Computed values

Formula; Space group; System; Functional; Remark; Result
hexagonal Os; P6_3/mmc, #194; -; RPBE + Boltzmann transport; -; "electron-phonon resistivity at 673 K along [100] 21.4 μΩ-cm; ρph along the c axis at 673 K 14.4 μΩ-cm; average electrical resistivity over crystal directions at 673 K, phonon scattering only 18.4 μΩ-cm"
tetragonal ScCu2; I4/mmm, #139; -; PBEsol + Boltzmann transport; the same calculation in r2SCAN missed its lab check; "electron-phonon resistivity at 673 K along [100] 26.0 μΩ-cm; ρph along the c axis at 673 K 32.9 μΩ-cm; average electrical resistivity over crystal directions at 673 K, phonon scattering only 28.0 μΩ-cm"
tetragonal YCo2B2; I4/mmm, #139; -; PBEsol + Boltzmann transport; the same calculation in r2SCAN missed its lab check; "electron-phonon resistivity at 673 K along [100] 37.8 μΩ-cm; ρph along the c axis at 673 K 22.1 μΩ-cm; average electrical resistivity over crystal directions at 673 K, phonon scattering only 30.6 μΩ-cm"
In; I4/mmm; -; PBEsol + Boltzmann transport; -; "electron-phonon resistivity at 673 K along [100] 16.5 μΩ-cm; ρph along the c axis at 673 K 16.6 μΩ-cm; average electrical resistivity over crystal directions at 673 K, phonon scattering only 16.6 μΩ-cm"
CaCu5-type YCu5; P6/mmm, #191; -; r2SCAN + Boltzmann transport; this method missed its lab check; "electron-phonon resistivity at 673 K along [100] 30.2 μΩ-cm; ρph along the c axis at 673 K 13.6 μΩ-cm; average electrical resistivity over crystal directions at 673 K, phonon scattering only 21.5 μΩ-cm"
β1-PdZn; -; -; r2SCAN + Boltzmann transport; this method missed its lab check; "electron-phonon resistivity at 673 K along [100] 11.5 μΩ-cm; ρph along the c axis at 673 K 6.13 μΩ-cm; average electrical resistivity over crystal directions at 673 K, phonon scattering only 8.91 μΩ-cm"
hexagonal LuPdAl; P-62m, #189; -; PBEsol + Boltzmann transport; "the same calculation in r2SCAN missed its lab check; the lattice has imaginary phonons at 295 K in one or more functionals"; "electron-phonon resistivity at 673 K along [100] 95.6 μΩ-cm; ρph along the c axis at 673 K 40.3 μΩ-cm; average electrical resistivity over crystal directions at 673 K, phonon scattering only 65.6 μΩ-cm"
anti-NiAs-type RhB; -; -; r2SCAN + spin-orbit coupling + Boltzmann transport; the same calculation in r2SCAN missed its lab check; "electron-phonon resistivity at 673 K along [100] 22.7 μΩ-cm; ρph along the c axis at 673 K 14.7 μΩ-cm; average electrical resistivity over crystal directions at 673 K, phonon scattering only 19.2 μΩ-cm"
C49 HfSi2; -; -; RPBE + Boltzmann transport; the same calculation in r2SCAN missed its lab check; "electron-phonon resistivity at 673 K along [100] 38.5 μΩ-cm; ρph along the b axis at 673 K 103 μΩ-cm; ρph along the c axis at 673 K 32.5 μΩ-cm; average electrical resistivity over crystal directions at 673 K, phonon scattering only 45.2 μΩ-cm"
D022 NbPd3; I4/mmm; -; r2SCAN + Boltzmann transport; this method missed its lab check; "electron-phonon resistivity at 673 K along [100] 25.8 μΩ-cm; ρph along the c axis at 673 K 46.7 μΩ-cm; average electrical resistivity over crystal directions at 673 K, phonon scattering only 30.3 μΩ-cm"
AlB2-type MgB2; -; -; PBEsol + Boltzmann transport; "the same calculation in r2SCAN missed its lab check; the phonons aren't converged"; "electron-phonon resistivity at 673 K along [100] 22.0 μΩ-cm; ρph along the c axis at 673 K 19.9 μΩ-cm; average electrical resistivity over crystal directions at 673 K, phonon scattering only 21.2 μΩ-cm"
hcp Pb; -; -; RPBE + Boltzmann transport; "the phonons aren't converged; the lattice has imaginary phonons at 295 K in one or more functionals; the mean free path is too short for Boltzmann transport to be reliable"; "electron-phonon resistivity at 673 K along [100] 57.2 μΩ-cm; ρph along the c axis at 673 K 50.3 μΩ-cm; average electrical resistivity over crystal directions at 673 K, phonon scattering only 54.7 μΩ-cm"
tetragonal SnP; -; -; RPBE + Boltzmann transport; the same calculation in r2SCAN missed its lab check; "electron-phonon resistivity at 673 K along [100] 18.2 μΩ-cm; ρph along the c axis at 673 K 161 μΩ-cm; average electrical resistivity over crystal directions at 673 K, phonon scattering only 25.8 μΩ-cm"
tetragonal LaOs2Si2; I4/mmm, #139; -; PBEsol + Boltzmann transport; the same calculation in r2SCAN missed its lab check; "electron-phonon resistivity at 673 K along [100] 57.8 μΩ-cm; ρph along the c axis at 673 K 25.6 μΩ-cm; average electrical resistivity over crystal directions at 673 K, phonon scattering only 40.7 μΩ-cm"
MgZn2-type Cu2Cd; -; -; r2SCAN + spin-orbit coupling + Boltzmann transport; the same calculation in r2SCAN missed its lab check; "electron-phonon resistivity at 673 K along [100] 15.1 μΩ-cm; ρph along the c axis at 673 K 19.6 μΩ-cm; average electrical resistivity over crystal directions at 673 K, phonon scattering only 16.4 μΩ-cm"
orthorhombic TiNi2Cu; Pmmn, #59; a < b setting; r2SCAN + Boltzmann transport; this method missed its lab check; "electron-phonon resistivity at 673 K along [100] 25.5 μΩ-cm; ρph along the b axis at 673 K 30.3 μΩ-cm; ρph along the c axis at 673 K 65.8 μΩ-cm; average electrical resistivity over crystal directions at 673 K, phonon scattering only 34.3 μΩ-cm"